Calculated properties

crystal & space group & case & method & remark & result \\
\hline
monoclinic Li$_{5}$HBr$_{3}$F & Cm, #8 & - & DFT-PBEsol & - & formation enthalpy -1.6 eV/atom \\
cubic TaAuCuZn & F-43m, #216 & - & DFT-r2SCAN & - & formation enthalpy 0.1 eV/atom \\
Fe4Ir & I4/m & +1% uniaxial strain along [110] & DFT-r2SCAN & - & lowest ω$_{opt}$(Γ) (< 0 if imaginary) 161.5 cm-1 \\
Na2Li3InO4 & C2 & - & DFT-r2SCAN & - & relative permittivity ε$_{r}$ (electronic contribution, averaged over directions) 3.287; orientationally averaged refractive index in the long-wavelength limit 1.813 \\
monoclinic Li$_{2}$AlRhO$_{4}$ & P2/m, #10 & - & DFT-r2SCAN & - & cell volume per atom 9 Å³ per atom \\
Al4AsSb3 & I-42m & - & DFT-r2SCAN & - & lowest ω$_{opt}$(Γ) (< 0 if imaginary) 78.11 cm-1 \\
tetragonal Cs$_{2}$ZnF$_{5}$ & P4/mmm, #123 & - & MS-PBEl & - & cell volume per atom 23 Å³ per atom \\
monoclinic CrCo$_{2}$Ni$_{2}$ & C2/m, #12 & - & r²SCAN+rVV10 & doubtful: it includes the strain energy of another functional's geometry & energy of mixing ΔE$_{mix}$ (reference states: CrCo$_{4}$ and CrNi$_{4}$, both in space group I4/m) 50.59 meV per atom \\